* CsHoO₂ [P6₃/mmc, hexagonal]: r²SCAN (remark: 4f moments left out) magnetic moment 0.00 μ_B/atom
* Ba₃Cd₅ [P6₃/mmc, hexagonal]: r²SCAN magnetic moment 0.00 μ_B/atom
* BaCdGa₄O₈ [Imm2, orthorhombic]: HSEsol magnetic moment 0.00 μ_B/atom
* Li₂PdF₆ [P4₂/mnm, tetragonal]: r²SCAN0 magnetic moment 0.00 μ_B/atom
* ZnTe₆O₁₃ [R3̄, rhombohedral]: r²SCAN magnetic moment 0.00 μ_B/atom
* Ni₂Mn₃O₈ [C2/m, monoclinic]: r²SCANh magnetic moment 0.38 μ_B/atom
* Sr7Mn4O13 [P21/c]: r²SCAN+U magnetic moment 0.00 μ_B/atom
* calcium cyanate [R3c, rhombohedral]: r²SCAN+rVV10 magnetic moment 0.00 μ_B/atom
* Ca₃LaCr₂Ti₂O₁₂ [P1, triclinic]: r²SCAN+U magnetic moment 0.00 μ_B/atom
* ThB12 [Fm-3m]: r²SCAN magnetic moment 0.00 μ_B/atom
* Lu₂CdS₄ [Fd3̄m, cubic]: HSE magnetic moment 0.00 μ_B/atom
* InSbTe₂ [R3̄m, rhombohedral]: r²SCAN+rVV10 magnetic moment 0.00 μ_B/atom
* HfRh₂ [Pnma, orthorhombic]: r²SCAN magnetic moment 0.00 μ_B/atom
* YCrB4 [Pbam]: r²SCAN magnetic moment 0.00 μ_B/atom
* Ge₄TeS₃ [P1̄, triclinic]: r²SCAN+rVV10 magnetic moment 0.00 μ_B/atom
* Pd5CdP [P4/mmm]: r²SCAN magnetic moment 0.00 μ_B/atom
* Mn2ScO6 [P42/mnm]: r²SCAN magnetic moment 0.11 μ_B/atom
* apatite-type calcium arsenate fluoride: r²SCAN magnetic moment 0.00 μ_B/atom
* HgBeS2 [I-42d]: HSE magnetic moment 0.00 μ_B/atom
* L12 Mn3Sb [Pm-3m]: r²SCAN magnetic moment 0.79 μ_B/atom
* SnTe3 [P4/mmm]: r²SCAN+rVV10 magnetic moment 0.00 μ_B/atom
* PrInTe₂ [R3̄m, rhombohedral]: r²SCAN+rVV10 (remark: 4f moments left out) magnetic moment 0.00 μ_B/atom
* Mg7Au2Sn [R-3m]: r²SCAN magnetic moment 0.00 μ_B/atom
* BaCu₂S₂ [Pnma, orthorhombic]: HSE magnetic moment 0.00 μ_B/atom
* CdAl₁₀O₁₆ [R3m, rhombohedral]: r²SCAN magnetic moment 0.00 μ_B/atom
* NdGaTe₂ [R3̄m, rhombohedral]: r²SCAN+rVV10 (remark: 4f moments left out) magnetic moment 0.00 μ_B/atom
* MgBe2Te3 [Cmc21]: HSE magnetic moment 0.00 μ_B/atom
* La₃Pd₄Ge₄ [Immm, orthorhombic]: r²SCAN magnetic moment 0.00 μ_B/atom
* Cu₂HgGeTe₃S [Cm, monoclinic]: r²SCAN+rVV10 magnetic moment 0.00 μ_B/atom
* KNO2 [P21/c]: r²SCAN magnetic moment 0.00 μ_B/atom
* MgFe₂Mo₂O₈Cl₂ [C2/m, monoclinic]: r²SCAN magnetic moment 0.00 μ_B/atom
* Hf₄C₃N [R3̄m, rhombohedral]: r²SCAN magnetic moment 0.00 μ_B/atom